Calculated properties

HSE06 predicts that the Ta_Nb defect (site 2 of 2) in Mo2Nb2S3Se5 [P3m1] (1 in 6) (remark: doubtful: it includes the strain energy of another functional's geometry) has a ΔE_sub of 0.01 eV.
HSE06 predicts that the Pd_Ru defect in B2 AlRu [Pm-3m] (1 in 16) has a ΔE_sub of -1.50 eV.
r²SCAN+SOC predicts that the Au_Pd defect (site 2 of 3) in lanthanum palladium silver silicide (La2Pd4AgSi3) [P-4m2] (1 in 16) (remark: doubtful: it includes the strain energy of another functional's geometry) has a ΔE_sub of 0.49 eV.
PET-MAD-S 1.6 (machine-learned potential) predicts that the Ga_Ge defect (next to 2 Ge and 2 Si) in GeSi2 [Fmmm] (1 in 12) has a ΔE_sub of 0.12 eV.
BLYP predicts that the Si_C defect in Sc4C2SSe [P-6m2] (1 in 8) (remark: doubtful: it includes the strain energy of another functional's geometry) has a ΔE_sub of 1.89 eV.
PBEsol predicts that Lu substituting for Y in MgY2Sn9 [P4/mmm] (1 in 4) has a ΔE_sub of 0.49 eV.
r2SCAN predicts that the Zn_Ca defect in calcium nitride (Ca3N2) [R-3c] (1 in 18) has a ΔE_sub of 1.46 eV.
vdW-DF-C09 gives the As_P defect (6-fold site) in magnesium iron phosphide (MgFe6P4) [P-6m2] (1 in 12) (remark: doubtful: it includes the strain energy of another functional's geometry) a ΔE_sub of 1.35 eV.